First-principles data

Calculations on rhombohedral ordered AlP0.5As0.5 in R3m (under an applied pressure of 1.5 GPa) with WC yield a calculated band gap of 1.3 eV.
Calculations on rhombohedral LiMnC2O6 in R32 with GGA-PBE yield a volume of 10 Å³/atom.